orthorhombic (Pca2_1) HfO2(001) ferroelectric capacitor with Mo(110) electrodes at zero bias, 8 cation planes thick, bcc Mo strained to fit the film, abrupt single-domain model, polarization counted from cubic fluorite, with 1/2 O removed and 1/2 N added for each outermost cation at its top interface, polarized away from the top interface
functional: PBEsol with a finer k-mesh on r²SCAN+rVV10 geometries
remark: not checked against measurements; includes any change in the interface's reconstruction
energy change from the stoichiometric interface (relative to O2 and N2 at 0 K, uncorrected): 1.95 eV per O replaced